Computed values

| formula | symmetry | measured | theory | static dielectric constant |
|---|---|---|---|---|
| hexagonal LiSrP | P6_3/mmc, #194 | - | r²SCAN | 19.7 |
| type-II clathrate Si | Fd-3m | Si (amorphous): static permittivity = 12 | r²SCAN | 9.3 |
| monoclinic Y4OsBr4 | C2/c, #15 | - | r²SCAN and r²SCAN+rVV10 | 13.4 |
| orthorhombic K2CuBr3 | Pnma, #62 | - | r²SCAN and r²SCAN+rVV10 | 5.6 |
| CsBiF6 | R-3 | - | r²SCAN | 5.1 |
| BaCuSi4O10 | P4/ncc | - | r²SCAN and HSE06 | 6.4 |
| orthorhombic Zr11VO24 | Pmm2, #25 | - | r²SCAN+U and HSE06 | 52.8 |
| monoclinic Y2AlVO6 | P2_1/c, #14 | - | r²SCAN+U and HSE06 | 17.5 |
| BN | P-6m2 | BN (phase not stated): static permittivity = 7.1 (298 K, from infrared measurement) | r²SCAN and r²SCAN+rVV10 | 5.3 |
| triclinic K2CaV2O7 | P-1, #2 | - | r²SCAN | 7.7 |
| orthorhombic Mg3MnSe4 | Pmn2_1, #31 | - | r²SCAN+rVV10 and HSE06 | 6.9 |
| tetragonal YAgSe2 | P-42_1m, #113 | - | r²SCAN | 17.1 |
| tetragonal SmMnSbO | P4/nmm, #129 | - | r²SCAN and PBEsol+U | 21.1 |
| monoclinic BaCu2(AsO4)2 | P2_1/c, #14 | - | r²SCAN and HSE06 | 10.5 |
| BaLaAuTeSe2 | Cmcm | - | r²SCAN and r²SCAN+rVV10 | 16.0 |
| triclinic V3S5 | P1, #1 | - | r²SCAN+U and PBEsol+U | 37.3 |
| trigonal KNaThF6 | P-3, #147 | - | r²SCAN | 7.5 |
| tetragonal PuOF | P4/nmm, #129 | - | r²SCAN and HSE06 | 12.7 |
| cubic Sm3Sb5O12 | I-43m, #217 | - | r²SCAN | 18.9 |
| tetragonal Ba4Hf3S10 | I4/mmm, #139 | - | r²SCAN and r²SCAN+rVV10 | 43.2 |
| trigonal Pr2O2(CN2) | P-3m1, #164 | - | r²SCAN | 11.2 |
| Mg3Ta6O11 | P-3m1 | - | r²SCAN | 11.9 |
| tetragonal SrCaS2 | P4/nmm, #129 | - | r²SCAN and r²SCAN+rVV10 | 11.0 |
| orthorhombic Sr2YAlTe5 | Cmc2_1, #36 | - | r²SCAN and r²SCAN+rVV10 | 14.0 |